| formula | case | theory | remark | result |
|---|---|---|---|---|
| bare W(110) | reaction Hf(NMe2)4 → Hf(NMe2)3* + NMe2* (Hf(NMe2)4 = tetrakis(dimethylamido)hafnium) at a full inhibitor layer of (dimethylamino)dimethyl(3,3,3-trifluoropropyl)silane (bound by SiMe2(C2H4CF3)(NMe2) → SiC6H13NF3* + CH3*; 1.3 per nm²), 1.48 nm² cell | r2SCAN+rVV10 | not checked against measurements; the inhibitors move aside, over an unknown barrier | reaction energy to the adsorbed products, relative to the separated reactants -0.81 eV |
| TiN(100) (clean surface) | MoO2Cl2 adsorbed on a full inhibitor layer of methanesulfonic acid (bound by MeSO3H → CH3SO3* + ½ H2; 5.6 per nm²), less one molecule per cell,, surface cell area 1.78 nm² | transition-state theory on rev-vdW-DF2//r2SCAN+rVV10 | not checked against measurements; its electronic state is in doubt; with estimated vibrations | Arrhenius activation energy of molecular desorption at 400 °C 1.12 eV; log10 of the rate constant for non-dissociative desorption in s⁻¹ at 250 °C 8.3; log10 of the rate constant for non-dissociative desorption in s⁻¹ at 400 °C 10.7; log10 of the rate constant for non-dissociative desorption in s⁻¹ at 550 °C 12.2 |
| amorphous HfO2 surface with an OH density of 6.7 nm⁻² | (cyclopentadienyl)trimethoxohafnium adsorbed on a full inhibitor layer of aniline (bound by aniline + OH* → C6H6N* + H2O; 4.2 per nm²), less one molecule per cell,, surface cell area 1.19 nm² | transition-state theory on rev-vdW-DF2//r2SCAN+rVV10 | not checked against measurements; it binds more strongly between the inhibitors; one patch of a glass that a learned potential made; rates may be too high at low temperature; with estimated vibrations | Arrhenius activation energy of molecular desorption at 250 °C 0.70 eV; log10 of the rate constant for non-dissociative desorption in s⁻¹ at 150 °C 9.9; log10 of the rate constant for non-dissociative desorption in s⁻¹ at 250 °C 11.6; log10 of the rate constant for non-dissociative desorption in s⁻¹ at 350 °C 12.6 |
| bare Cu(111) slab | reaction Ru(tmm)(CO)3 → Ru(tmm)(CO)2* + CO* (Ru(tmm)(CO)3 = tricarbonyl(trimethylenemethane)ruthenium) at a full inhibitor layer of butanoic acid (bound by nPrCOOH → C4H7O2* + ½ H2; 6.1 per nm²), cell footprint 1.48 nm², gas pressure set to 10 Pa | transition-state theory on optB88-vdW//r2SCAN+rVV10 | not checked against measurements; a higher saddle may lie on the way; a product has no bond to the surface, and might desorb; a surface atom is drawn up, over an unknown barrier; an unconfirmed saddle; the inhibitors move aside, over an unknown barrier; the product can fall back, so it assumes a further step that takes 1 s; with estimated vibrations | log10 of the net rate per site in s⁻¹ at 150 °C, ignoring competing reactions -37.4; log10 of the net rate per site in s⁻¹ at 250 °C, ignoring competing reactions -32.8; log10 of the net rate per site in s⁻¹ at 350 °C, ignoring competing reactions -29.6 |
| methylated amorphous SiO2 (a model of SiOCH), with 2.8 Si-CH3 and 1.4 OH per nm² | reaction CCTBA → Co2(CO)5(C6H10)* + CO (CCTBA = dicobalt hexacarbonyl tert-butylacetylene) at a full inhibitor layer of (dimethylamino)trimethylsilane (bound by SiMe3(NMe2) + H* → SiC3H9* + C2H7N; 0.7 per nm²), 1.45 nm² cell, gas at 10 Pa | transition-state theory on rev-vdW-DF2//r2SCAN+rVV10 | not checked against measurements; its electronic state is in doubt; one patch of a glass that a learned potential made; the slab may have a lower form; with estimated vibrations | lg(k_rev/s⁻¹), T = 250 °C 7.4 |
| bare Ru(10-10) slab | inhibitor layer of (dimethylamino)trimethylsilane (bound by SiMe3(NMe2) → SiC5H14N* + ½ H2), surface cell area 0.92 nm² | rev-vdW-DF2//r2SCAN+rVV10 | r2SCAN+rVV10 missed its lab check on layers' densities and losses; its electronic state is in doubt | maximum coverage before sites run out or added molecules gain over 1.3 eV less than the first 2.2 molecules per nm² |
| a-Si3N4 with 4.3 NH2/nm² and 4.3 NH/nm² | reaction [C2H5S2]* + Ru(tmm)(CO)3 → [C2H5S2]Ru(tmm)(CO)2* + CO (Ru(tmm)(CO)3 = tricarbonyl(trimethylenemethane)ruthenium) at a full inhibitor layer of 1,2-ethanedithiol (bound by ethanedithiol + NH2* → C2H5S2* + NH3; 3.4 per nm²), less one molecule per cell,, surface cell area 1.16 nm² | optB88-vdW//r2SCAN+rVV10 | not checked against measurements; an unconfirmed saddle; its edge-sharing tetrahedra may be unusually reactive; one patch of a glass that a learned potential made; the reference layer relaxed to a lower form; the slab has a lower form | TS energy relative to separated reactants 0.93 eV |